First-principles data

Q: What does HSE06 on r2SCAN geometries give for an O atom (bonded to 1 In and 2 Ga; 2.99 Å from the defect) at an O vacancy holding one H (charge -1; as H on metal; the missing O was bonded to 2 Ga and 1 Zn; nearest metals Ga at 1.9 Å, Zn at 2.5 Å, Ga at 2.9 Å, Ga at 3.1 Å and In at 3.6 Å) in InGaZnO₄ (amorphous) (remark: such values missed their lab check; a learned potential made the glass; metals trap two of the electrons, and in HSE06 such forms are almost never as stable as charge +1; includes a lasting rearrangement of the glass)?
A: The ¹⁷O quadrupolar coupling constant C_Q is 3.91 MHz.